Simulation summary

Calculations on ilmenite NbLiO3 (temperature: 300, mass of: Li, mass: 23.0) with Boltzmann equation in r2SCAN, with Li's mass set to 23 yield a mean relative phonon linewidth at 300 K (BTE, r2SCAN, one element's mass changed) of 8.34 %.
Calculations on the (110) surface plane of MoWZr (space group No. 74) with r²SCAN yield a vacuum work function of 3.8 eV.
Calculations on CdMoO6P (space group No. 14) with the Bethe-Salpeter equation for an X-ray absorption spectrum (on r2SCAN's bands) (remark: at one of O's 6 sites) yield an O K-edge XANES first-peak cross section (BSE) of 0.69 Mb.
With HSE06, on the structure from r2SCAN+U, we obtain for tetragonal Cr2CuO4 (space group No. 141) an ε∞ (HSE06) of 5.36.
With GGA-PBEsol, we obtain for AsTe (space group Fm-3m) a ρ(300 K) for 8 nm × 8 nm wire of 13.5 uOhm cm.
Calculations on HfAs2 (space group No. 62) with r²SCAN yield an electric field gradient Vzz at the As site of -23.01 10²¹ V/m², a field-gradient asymmetry (Vxx − Vyy)/Vzz at the As nucleus of 0.02, a ν_NQR(⁷⁵As) of 86.5 MHz and a CQ(⁷⁵As) of 173.0 MHz.
Calculations on InLuO3 (space group No. 73) (temperature: 300, mass of: In, mass: 175.0) with Boltzmann equation in r2SCAN, with In's mass set to 175 yield a directionally averaged κL at 300 K from the r2SCAN phonon BTE with one element's mass altered of 10.52 W/m-K, a lattice thermal conductivity along the most conductive direction at 300 K (BTE, r2SCAN, atomic mass of one element changed) of 10.95 W/m-K, a κ_lat along the lowest-conductivity axis (T = 300 K, BTE, r²SCAN, mass of one atomic species changed) of 10.17 W/m-K, a ratio of κph along the most conductive direction to that along the least conductive at 300 K with one element assigned a different mass (Boltzmann transport, r²SCAN meta-GGA) of 1.08, a direction-averaged κL at 300 K without isotope scattering (r2SCAN phonon BTE, modified atomic mass for one element) of 10.53 W/m-K and a mean relative phonon linewidth at 300 K (BTE, r2SCAN, one element's mass changed) of 1.76 %.
Calculations on Rb2SbF5 (space group No. 63) (gap: HSE06, wavelength: 589, thickness: 500) with r²SCAN yield a theoretical Kane energy parameter of the lowest vertical band-to-band transition of 0.04 eV.
With r2SCAN, with independent particles, we obtain for InCu4Y (space group No. 216) an extinction coefficient k of the film at 193 nm of 2.07, a film RI at 193 nm of 0.95 and a film thickness required to reach an optical density of 3 at 193 nm of 55 nm.
With HSE, we obtain for Cu2ZnGeTe2S2 (space group Pmn21) a theoretical energy gap of 1.4 eV.
With Boltzmann equation in r2SCAN, we obtain for δ′-SrSiO3 (space group P21/c) a wave-like tunneling fraction of the lattice thermal conductivity at 300 K from the Boltzmann transport equation with r2SCAN of 18.17 %, a lattice thermal conductivity anisotropy κ_max/κ_min at 300 K (r2SCAN) of 1.32, a smallest principal value of the lattice thermal conductivity tensor at 300 K calculated with the r²SCAN functional of 1.90 W/m-K, an average frequency-normalised phonon broadening at 300 K at the r2SCAN level of 2.4 % and an average κL at 300 K (BTE, r2SCAN) of 2.21 W/m-K.
Calculations on Pb2OSe (space group No. 11) with r²SCAN yield a shear modulus of 13 GPa and an elastic modulus (E) of 32 GPa.
Calculations on wurtzite-derived Zn2PN3 with Boltzmann equation in r2SCAN yield a wave-like tunneling fraction of the lattice thermal conductivity at 300 K from the Boltzmann transport equation with r2SCAN of 1.00 %, a κph anisotropy ratio (max/min, 300 K, r2SCAN-BTE) of 1.26, a lattice contribution to the thermal conductivity along the least conducting axis at 300 K, calculated by solving the BTE with the r²SCAN functional of 26.95 W/m-K, a r2SCAN BTE mode-averaged phonon linewidth normalized by frequency at 300 K of 1.10 %, an average κL at 300 K (BTE, r2SCAN) of 30.13 W/m-K and a r²SCAN κl,avg at T = 300 K and grain size d = 20 nm of 4.34 W/m-K.
With r2SCAN+rVV10, we obtain for InGeTe3 (space group P-31m) a mean atomic volume of 32 Å^3/atom.
Calculations on ZnLa3Cl3 (space group No. 221) with r2SCAN+rVV10 yield an enthalpy of formation of -1.8 eV atom⁻¹.
Calculations on NdAl3(BO3)4 (space group R32) with HSE yield a phonon thermal conductivity in the direction of highest conductivity at 300 K from HSE06 Boltzmann transport calculations of 9.53 W/m-K and a relative increase in HSE06 κph at T = 300 K with all elements monoisotopic of 1.64 %.
With r²SCAN, we obtain for MoLuO4 (space group No. 15) an enthalpy of formation of -2.9 eV atom⁻¹.
With G0W0@r2SCAN, we obtain for Al2Pt5Sc (space group No. 139) a hot-electron lifetime at 2 eV (G0W0) of 17.0 fs, an electron inelastic mean free path λ at 2 eV in the G0W0 approximation of 4.4 nm, an electron inelastic mean free path λ at 5 eV in the G0W0 approximation of 1.6 nm, a hot-hole lifetime at 2 eV (G0W0) of 12.0 fs and a hole λ_inel (2 eV, G₀W₀) of 3.7 nm.
With r2SCAN+rVV10, from the optical spectrum, we obtain for InSbS2 (space group No. 166) a free-carrier plasma energy of 4.39 eV.
With HSE, we obtain for spinel Fe2ZnO4 (space group No. 227) a birefringence at 193 nm from the HSE06 band structure of 0.000 and an index of refraction at λ = 193 nm (HSE06) of 2.33.
Calculations on Er2NiIn2Sn4 (space group Cmmm) (gap: HSE06) with r2SCAN+rVV10, with independent particles yield a film thickness required to reach an optical density of 3 at 193 nm of 50 nm, a film RI at 193 nm of 1.01 and an extinction coefficient k of the film at 193 nm of 2.26.
Calculations on Pr3PbTe2 (space group No. 71) with r2SCAN+rVV10 yield a density of 7.35 g/cm3, a formation energy with respect to competing phases of -7 meV atom⁻¹ and an electronic density of states at the Fermi level N(EF) of 0.32 per eV per atom.
With r²SCAN, we obtain for Mo2VC2 (space group No. 166) an enthalpy of formation of -0.3 eV atom⁻¹.
Calculations on DyFe2B2 (space group I4/mmm) with r2SCAN+DMFT at 600 K with a fixed double counting (remark: 4f levels left out) yield a T_vis of a 10 nm metal film from DMFT of 21 %, an energy gap of the paramagnetic phase in the DMFT optical-response calculation of 0.0 eV, a conductivity spectral weight from 0 to 0.5 eV in DMFT, normalised to its band-theory value of 77 %, an α(5000 nm) from DMFT of 32.0 per μm, a DMFT-calculated reflectivity R at λ = 5000 nm of 88 % and a DMFT solar absorptance of a flat surface of 45.3 %.
With r2SCAN+rVV10, we obtain for PdBiSe (space group No. 198) a density of 9.71 g/cm3, a formation energy with respect to competing phases of -32 meV atom⁻¹, an E_coh per atom of 3.65 eV atom⁻¹ and an electronic density of states at the Fermi level N(EF) of 0.39 per eV per atom. In experiments on it, the density is 9.86 g/cm³ (padmaite, calculated from X-ray cell).
Calculations on Heusler SnFeCo2 with r²SCAN yield a minimum ħω_p over polarizations of 6.06 eV, a middle principal plasma frequency normalised by the highest of 1, a flat-surface absorptance averaged over the solar spectrum of 41 %, a luminous transmittance in daylight (10 nm film) of 27 %, a −Re(ε)/Im(ε) at a wavelength of 633 nm of 0.24 and an optical reflectivity at a wavelength of 633 nm of 64 %.
Calculations on CdCa4Se5 (space group No. 160) with r²SCAN yield a theoretical minimum direct band gap of 2.05 eV.
Calculations on Zr6ON2 (space group No. 58) with r²SCAN yield a mean atomic volume of 16 Å^3/atom.
Calculations on the (100) surface plane of Mn5O8 (space group No. 12) with r2SCAN+U yield an ionization energy of 4.8 eV.
With GGA-PBEsol, we obtain for Zn2SrSb2 (space group No. 164) a density of 5.81 g/cm3, a formation energy with respect to competing phases of 0 meV atom⁻¹ and an electronic density of states at the Fermi level N(EF) of 0.04 per eV per atom.
With rev-vdW-DF2, we obtain for LiZr3Te6 (space group P-31m) a mean atomic volume of 28 Å^3/atom.
With r²SCAN, we obtain for Nb25Ba4O40 (space group No. 10) a middle principal plasma frequency normalised by the highest of 0.79, a flat-surface absorptance averaged over the solar spectrum of 66 %, a luminous transmittance in daylight (10 nm film) of 40 %, a −Re(ε)/Im(ε) at a wavelength of 633 nm of 0.00, an optical reflectivity at a wavelength of 633 nm of 37 % and a 633 nm reflectivity contrast between light polarizations of 18 points.